First-principles data

At the r2SCAN+rVV10//rev-vdW-DF2 level, the surface reaction cyclo[C(CHC)CCCHCH](a) → CCHCHC(C)CHC(a) on the Rh(211) facet (remark: the same calculation in rev-vdW-DF2 missed its lab check; the slab's lower magnetic state isn't used) shows an activation barrier from the adsorbed reactant of 0.55 eV.
At the r2SCAN-D4//ωB97X-D3(BJ) level, the gas-phase dissociative electron attachment e⁻ + GeMe3Br → GeMe2Br⁻ + CH3 (remark: not checked against measurements) shows a thermochemical threshold energy at 0 K of 1.10 eV.
According to transition-state theory on r2SCAN+rVV10, the reaction [C4H9S]* + Hf(MeCp)2Me(OMe) → Me* + [C4H9S]Hf(MeCp)2(OMe) (Hf(MeCp)2Me(OMe) = methoxo(methyl)bis(methylcyclopentadienyl)hafnium) at a full inhibitor layer of butanethiol (bound by BuSH + OH* → C4H9S* + H2O; 3.3 per nm²) on a-HfO2 slab with 6.7 surface OH per nm² (in-plane cell area 1.19 nm², pressure of the gas 10 Pa) (remark: not checked against measurements; one patch of a glass that a learned potential made; with estimated vibrations) has a log10 of the net rate per site in s⁻¹, ignoring competing reactions (150 °C) of -12.9, a log10 of the net rate per site in s⁻¹, ignoring competing reactions (250 °C) of -11.3 and a log10 of the net rate per site in s⁻¹, ignoring competing reactions (350 °C) of -10.2.
At the r2SCAN level, S at a Σ = 13 (320)[001] symmetric tilt GB in face-centred cubic Cu (replacing the least crowded copper atom, one solute atom for every 0.69 nm²) (remark: this method missed its lab check) shows a segregation energy from a substitutional site in bulk Cu (negative if bound) of -0.37 eV.
At the PBEsol (partly with r2SCAN force constants) + T-matrix and Boltzmann transport level, Li substituting for Ga (LiGa) in wurtzite GaN (charge state -2, free-carrier scattering neglected, defect concentration 1 × 10²⁰ cm⁻³, directionally averaged) (remark: the same calculation in r2SCAN missed its lab check on dopants that give free carriers; the defect's scattering is probably a little low) shows a lattice thermal conductivity at 300 K (free paths limited by boundaries to 20 nm) of 15.8 W/(m K), a lattice thermal conductivity at 300 K (free paths limited by boundaries to 100 nm) of 35.0 W/(m K) and a lattice thermal conductivity at 300 K (free paths limited by boundaries to 1000 nm) of 70.0 W/(m K).
According to optB88-vdW//rev-vdW-DF2, MoO(PhEt) adsorbed on Mo(321) (PhEt: ethylbenzene) (remark: the same calculation in rev-vdW-DF2 missed its lab check) has a formation energy (against Mo(s), CH4(g), H2O(g) and H2(g)) of 3.37 eV.
According to RPBE-D3//r2SCAN+rVV10, MoO2Cl2 adsorbed on bare monoclinic ZrO2(-111) (coverage 0.75 per nm², intact) (remark: not checked against measurements; at best metastable, as a reacted form is lower in r2SCAN+rVV10) has an adsorption energy (negative if bound) of -2.10 eV.
According to r2SCAN, polar orthorhombic (Pca21) HfO2 with uncompensated vacancies on 1.56% of the O sites ((001) film at +2% biaxial strain, Hf32O63 cell) (remark: not checked against measurements) has a calculated band gap (counting any defect levels) of 1.98 eV.
In the lab, ZnO (P63mc) shows a formation enthalpy of -350.5 kJ/mol (wurtzite, 298.15 K). At the r2SCAN+rVV10//rev-vdW-DF2 level, B4 ZnO (remark: not checked against measurements; has imaginary modes) shows an energy of formation of -1.67 eV per atom.
According to optB88-vdW//rev-vdW-DF2, the reaction SiCl3OH* → SiCl3* + OH* on Si-terminated tetragonal MoSi2(112) (remark: the same calculation in rev-vdW-DF2 missed its lab check) has an activation barrier from the adsorbed reactant of 0.78 eV and an energy of the transition state relative to the gas-phase reactant of 0.14 eV.
At the ωB97M-V/SMD//B3LYP-D4 level, Si–N bond cleavage in the silicon oxynitride cluster model Si(OSiH3)(NH2)2-NHSiH3 by F⁻ in aqueous solution (explicit solvation by 3 further H2O, 1 mol dm⁻³ etchant, by an associative mechanism) (remark: this method missed its lab check; in ωB97M-V/SMD it lies below a neighboring minimum, so is no barrier from that side) shows a Gibbs energy of the second transition state relative to the separated reactants (H transfer, 25 °C) of 67.3 kJ/mol.
At the r2SCAN+rVV10 level, a gain peak (mostly the antisymmetric deformation of CH3 bonded to Si) in the infrared difference spectrum (after less before, reacting groups only, field normal to the surface, 20 cm-1 line width) of the step SiH3CH3(g) → SiH2CH3* + H* (at the two atoms of one dimer (bare Si and bare Ge)) on clean Si(001)-2×1 (2.4 nm² cell) (remark: the product may have lower forms) shows a harmonic wavenumber of 1440 cm-1.
At the HSE06 + transition-state theory with a kT/h prefactor level, a C dangling bond back-bonded to three Si atoms near the interface of SiO2 on the polar faces of 4H-SiC (model 3) (0.8 Å into the 4H-SiC from interface 2, the C face, (000-1), of 4H-SiC against SiO2, total charge +1, reaction: C-H → bare C + H in a nearby bond) (remark: one path at one site in one model; the bonds that change differ from those named; this method missed its lab check) shows a log10 of the zero-point-corrected reverse rate per second (at 125 °C) of 3.8 and a log10 of the zero-point-corrected reverse rate per second (at 400 °C) of 7.8.
According to PBE0-D3(BJ)//ωB97X-D3(BJ), the gas-phase dissociative electron attachment e⁻ + GeCl2(OEt) → GeCl2 + OEt⁻ (remark: not checked against measurements) has a thermochemical threshold energy at 0 K of 0.16 eV.
According to ωB97M-V//ωB97X-D3(BJ), the gas-phase fragmentation [CBrI3]⁺ (rearranged structure) → I⁺ + CBrI2 (remark: not checked against measurements) has a dissociation energy at 0 K of 2.82 eV.
At the r2SCAN+rVV10//rev-vdW-DF2 level, the reaction Ru(chd)(CO)2* → Ru(chd)(CO)* + CO* on Ru(0001) (chd: 1,3-cyclohexadiene) (remark: the same calculation in rev-vdW-DF2 missed its lab check) shows an activation barrier from the adsorbed reactant of 0.42 eV.
At the transition-state theory on HSE06-D3(BJ)//r2SCAN+rVV10 level, the reaction MoCl5 → MoCl4* + Cl* at a full inhibitor layer of ethanol (bound by EtOH + OH* → C2H5O* + H2O; 4.1 per nm²), less one molecule per cell, on a-TiO2 slab with 4.1 surface OH per nm² (in-plane cell area 1.46 nm², pressure of the gas 10 Pa) (remark: not checked against measurements; from a constrained structure, not a true saddle; one patch of a glass that a learned potential made; the constraint may raise the top; with estimated vibrations) shows a log10 of the rate constant of the reaction from the adsorbed state in s⁻¹ (400 °C) of 12.1.
At the RPBE//r2SCAN+rVV10 level, the reaction Al(acac)2* + F* → Al vacancy + AlF(acac)2(g) at a top Al atom (originally bonded to 4 F and 2 O) on amorphous form of AlOF (rebuilt surface structure, A_cell = 1.39 nm²) (remark: not checked against measurements; a state may be metastable; one site of one small amorphous model) shows a desorption energy of the etch product of 0.82 eV.
At the harmonic transition-state theory on optB88-vdW//rev-vdW-DF2 level, the elementary step CHNH2* → CNH2* + H* at the Al/Ni-terminated (110) surface of NiAl (remark: the same calculation in rev-vdW-DF2 missed its lab check on barriers) shows a log10 of the forward rate constant in s⁻¹ (200 °C) of 4.4, a log10 of the forward rate constant in s⁻¹ (300 °C) of 6.2, a log10 of the forward rate constant in s⁻¹ (400 °C) of 7.4 and a log10 of the backward rate constant in s⁻¹ (300 °C, per site at unit coverages) of 6.2.
At the rev-vdW-DF2 level, NH adlayer on the Si-terminated NbSi2 (10-12) facet (lateral cell area: 1.53 nm²) (remark: not checked against measurements; the surface itself rearranges) shows a mean formation energy per adsorbate (2.0 per nm², against NH3(g) and H2(g)) of -0.99 eV, a mean formation energy per adsorbate (3.9 per nm², against NH3(g) and H2(g)) of -0.88 eV, a mean formation energy per adsorbate (5.9 per nm², against NH3(g) and H2(g)) of -0.73 eV, a mean formation energy per adsorbate (7.8 per nm², against NH3(g) and H2(g)) of -0.67 eV, a mean formation energy per adsorbate (9.8 per nm², against NH3(g) and H2(g)) of -0.63 eV and a mean formation energy per adsorbate (13.7 per nm², against NH3(g) and H2(g)) of -0.52 eV.
According to RPBE on r2SCAN geometries, Fe on Pt's site at the top of the slip by 1/6[11-2] on (111) in Pt in Fm-3m (remark: not checked against measurements) has a segregation energy (on the site nearest the fault plane, negative if bound) of 0.028 eV and a segregation energy (on the lowest site near the fault, negative if bound) of -0.027 eV.
According to r2SCAN+rVV10, one In atom on free-standing monolayer 1H-MoS2 with O in place of one S of the upper face (at the transition state for passing through) has a height above the sheet's mid-plane of 0.02 Å, a Bader charge of In of 0.90 e, a Hirshfeld moment of In of 0.05 μB, a net spin moment of 1 μB, a shortest In-O distance of 2.04 Å and a shortest In-S distance of 2.43 Å.
At the binary-encounter-Bethe (BEB) theory on Hartree-Fock orbitals with an ωB97M-V threshold level, gaseous MgH(NH2) (name: amidohydridomagnesium) (remark: not checked against measurements) shows an electron-impact ionization rate coefficient (Maxwellian electrons, kT = 2 eV) of 3.5e-16 m³/s, an electron-impact ionization rate coefficient (Maxwellian electrons, kT = 3 eV) of 2.4e-15 m³/s, an electron-impact ionization rate coefficient (Maxwellian electrons, kT = 5 eV) of 1.3e-14 m³/s and an electron-impact ionization rate coefficient (Maxwellian electrons, kT = 10 eV) of 5.5e-14 m³/s.
At the PBEsol on HSE06 geometries level, Cu substituting for Hf (CuHf) in HfZrO4 in Pc, No. 7 (polar orthorhombic phase, Hf and Zr in alternate (001) planes, charge +2, spin 3/2, about C1 symmetry, nucleus: O with 2 Zr at 2.09 Å, 1 O at 2.19 Å and 1 Hf at 2.65 Å, 3.56 Å from the atom with the most spin) (remark: a lower, rearranged state exists) shows an isotropic ¹⁷O hyperfine coupling a of -8.40 MHz, an axial ¹⁷O hyperfine coupling b (A∥ = a + 2b) of -27.2 MHz, a quadrupole coupling eQVzz/h of ¹⁷O of -7.91 MHz and a net spin on the atom (in its Voronoi cell) of 0.531 electrons.